Sn3Ge2SiN8 (space group C2/m) / HSE03 / calculated widest gap in the density of states around EF 2.087 eV / calculated HOMO-LUMO gap 2.087 eV
EuCd2As2 (space group P-3m1), (0001) surface, 7.1 Å film / PBEsol (remark: doubtful) / electronic DOS in a window of about ±0.2 eV centered on the Fermi energy 0.350 states/eV per atom / spin polarization near EF 91.06 %
Sn3SiGe4 (space group P-43m), Ga substituting for Sn, 1 in 12 / PBE (remark: doubtful) / electronic DOS in a window of about ±0.4 eV centered on the Fermi energy 0.133 states/eV per atom
rhombohedral perovskite AlBiO3(11-20) surface, d_slab = 8.1 Å / PBE / IP 5.27 eV
Ag2Sn2Sr (space group No. 139) / PBE / electronic DOS in a window of about ±0.4 eV centered on the Fermi energy 0.363 states/eV per atom
B2FeTi (space group No. 31) / SevenNet-l3i5 (machine-learned potential) (remark: not the ground state) / mean atomic volume 9.3 Å^3/atom
CdIrO6Sr3 (space group No. 167) / LDA / ΔHf -2.33 eV per atom
WSSe (space group R3m), sheet, 2 layers / PET-OMAD-S+D3(BJ) (machine-learned potential) / energy of cleavage 0.97 J m-2